DFT results

Task: estimate the r2SCAN + T-matrix and Boltzmann transport result for Fe_Ga in α-gallium sesquioxide (charge state +2, 3 unpaired electrons, free-carrier scattering neglected, defect concentration 1 × 10²⁰ cm⁻³, directionally averaged) (remark: this method missed its lab check on dopants that give free carriers; the defect's scattering is probably a little low; leaves out scattering by the defect's spin or reorientation).
Answer: lattice thermal conductivity reduction at 300 K 9.4 % and increase in inverse thermal conductivity at 300 K 6.4 m K/kW